| compound | case | functional | remark | result |
|---|---|---|---|---|
| amorphous HfO2 with 6.7 OH/nm² | reaction O-H* + HfCp(OMe)3 → O-Hf(C5H5)(OMe)2* + MeOH (HfCp(OMe)3 = (cyclopentadienyl)trimethoxohafnium) at a full inhibitor layer of aniline (bound by aniline + OH* → C6H6N* + H2O; 4.2 per nm²), at a gas pressure of 10 Pa, in a 1.19 nm² simulation cell | transition-state theory on ωB97M-V//r2SCAN+rVV10 | not checked against measurements; a surface atom is drawn up, over an unknown barrier; an unconfirmed saddle; one patch of a glass that a learned potential made; with estimated vibrations | common logarithm of the net per-site reaction rate in s⁻¹ at 150 °C, competition from other reactions ignored -26.3; common logarithm of the net per-site reaction rate in s⁻¹ at 250 °C, competition from other reactions ignored -22.7; common logarithm of the net per-site reaction rate in s⁻¹ at 350 °C, competition from other reactions ignored -20.2 |
| clean ruthenium (0001) surface | (2,4-dimethylpentadienyl)(ethylcyclopentadienyl)ruthenium adsorbed on a full inhibitor layer of ethanol (bound by EtOH → C2H5O* + ½ H2; 5.7 per nm²), less one molecule per cell,, in-plane cell area 1.57 nm² | transition-state theory on r2SCAN+rVV10 | not checked against measurements; with estimated vibrations | log10(k_des/s⁻¹) for molecular desorption at 150 °C 12.5 |